{"formula": "WMoO6", "sg": "Pm", "case": "sheet, 1 layer", "xc": "rev-vdW-DF2", "remark": "doubtful", "ionization potential [eV]": 9.00}
{"formula": "MgSiN₂", "sg": "#166", "case": "(11-20) slab, 7.1 Å thick film", "xc": "PBE", "ionization potential [eV]": 4.28}
{"formula": "BAlP₂", "sg": "#160", "case": "(11-20) slab, 5.3 Å thick film", "xc": "PBE", "ionization potential [eV]": 4.60}
{"formula": "SnSiGe₂", "sg": "#160", "case": "(11-20) slab, 6.2-Å-thick slab passivated with hydrogen", "xc": "PBEsol", "ionization potential [eV]": 4.67}